DFT results

1. bare Ru(0001), reaction CoCp(CO)2 → Co(C5H5)(CO)* + CO* (CoCp(CO)2 = dicarbonyl(cyclopentadienyl)cobalt) at a full inhibitor layer of acetic acid (bound by AcOH → C2H3O2* + ½ H2; 7.6 per nm²), 1.57 nm² cell: optB88-vdW//r²SCAN+rVV10 (remark: not checked against measurements; from a constrained structure, not a true saddle; its electronic state is in doubt; the inhibitors move aside, over an unknown barrier) TS energy relative to separated reactants 6.11 eV, transition-state energy relative to the adsorbed state 6.68 eV
2. wurtzite-type CoO(0001) surface with a bridging OH coverage of 5.7 nm⁻² (model of the native oxide of Co), reaction MoO2Cl2 → MoO2Cl* + Cl* at a full inhibitor layer of aniline (bound by aniline + OH* → C6H6N* + H2O; 3.6 per nm²), less one molecule per cell,, 1.40 nm² slab cell, gas phase at 10 Pa: transition-state theory on optB88-vdW//r²SCAN+rVV10 (remark: not checked against measurements; from a constrained structure, not a true saddle; its electronic state is in doubt; other bonds change too; the constraint may raise the top; this method nearly closes the oxide's gap; with estimated vibrations) log10(k_−1/s⁻¹) for the reverse step at 400 °C 4.9
3. (110)-oriented W with a (2×1) superstructure of O in threefold hollows (one O per two surface W atoms), reaction C4H9S* → C4H9* + S* at a full inhibitor layer of butanethiol (bound by BuSH → C4H9S* + ½ H2; 5.3 per nm²), 1.70 nm² surface unit cell: r²SCAN+rVV10 QTAIM charge of the reacting W atom at the transition state 0.71 e, QTAIM charge of the reacting C atom at the transition state -0.07 e, QTAIM charge of the reacting S atom at the transition state -0.72 e
4. dimerized Ge(100)-(2×1) surface saturated with one H atom per dimer atom, (tert-butyl)phosphine adsorbed, 1.28 nm² surface unit cell: transition-state theory on HSE06-D3(BJ)//r²SCAN+rVV10 (remark: not checked against measurements) lg(k_des/s⁻¹), molecular desorption, T = 150 °C 11.8, lg(k_des/s⁻¹), molecular desorption, T = 250 °C 12.6
5. clean Mo(110) vs. amorphous Ta2O5 with 4.7 OH/nm², initial uptake of bis(cyclopentadienyl)dihydridomolybdenum with no inhibitor, P_prec = 10 Pa: transition-state theory on optB88-vdW//r²SCAN+rVV10 (no better than guessing on published processes) (remark: r2SCAN+rVV10 missed its lab check on sticking probabilities; first steps on ideal surfaces, not a film's selectivity; one patch of a glass that a learned potential made; the slab has a lower form; this approach missed its lab check on selectivity; uptake on Mo(110) may be too high; uptake on Ta2O5 may be too low) log10 of the ratio of the uptake rate on Mo(110) to that on Ta2O5 at 250 °C 4.5, log10 of the ratio of the uptake rate on Mo(110) to that on Ta2O5 at 350 °C 4.5
6. bare Cu(111), reaction 2 PC8H18O3* → PC8H18O2* + PC8H17O3* + HO* at a full inhibitor layer of octylphosphonic acid (bound by OctPO3H2 → PC8H18O3* + ½ H2; 5.4 per nm²), 1.48 nm² cell: r²SCAN+rVV10 (remark: other bonds change too) P–O separation at the saddle point for the bond that breaks 2.15 Å, lower bound for the imaginary normal-mode frequency of the first-order saddle point 149 cm^-1, ΔZPE‡ -0.07 eV
7. clean Ru(0001) vs. amorphous InGaZnO4 with 6.9 OH/nm², initial uptake of RuO4 with no inhibitor, P_prec = 10 Pa: transition-state theory on optB88-vdW//r²SCAN+rVV10 (no better than guessing on published processes) (remark: r2SCAN+rVV10 missed its lab check on sticking probabilities; first steps on ideal surfaces, not a film's selectivity; one patch of a glass that a learned potential made; the limits are for a further step that takes 1 s or no time; the slab has a lower form; this approach missed its lab check on selectivity; uptake on Ru(0001) may be too high) lower bound on log10 of the ratio of uptake rates, Ru(0001) to InGaZnO4, at 150 °C 8.4, lower bound on log10 of the ratio of uptake rates, Ru(0001) to InGaZnO4, at 250 °C 7.6, lower bound on log10 of the ratio of uptake rates, Ru(0001) to InGaZnO4, at 350 °C 7.0, orders of magnitude by which uptake on Ru(0001) is faster than on InGaZnO4 at 150 °C, upper limit 14.7, orders of magnitude by which uptake on Ru(0001) is faster than on InGaZnO4 at 250 °C, upper limit 12.9, orders of magnitude by which uptake on Ru(0001) is faster than on InGaZnO4 at 350 °C, upper limit 13.1
8. pristine TiN(100), reaction Ru(EtCp)(NC4H4) → Ru(EtCp)* + NC4H4* (Ru(EtCp)(NC4H4) = (ethylcyclopentadienyl)(pyrrolyl)ruthenium), 1.16 nm² slab cell, gas phase at 10 Pa: transition-state theory on rev-vdW-DF2//r²SCAN+rVV10 (remark: this method missed its lab check on sticking probabilities; a higher saddle may lie on the way; a lower, reacted state exists; an approximate top, which may be no true saddle; with estimated vibrations) Arrhenius activation energy of the reaction from the adsorbed state at 250 °C 1.13 eV, log10 of the surface reaction rate constant relative to the adsorbed state, k in s⁻¹, T = 250 °C 2.3, log10(k_−1/s⁻¹) for the reverse step at 250 °C -6.0, lg of the reactive collision probability at the surface at 250 °C -3.1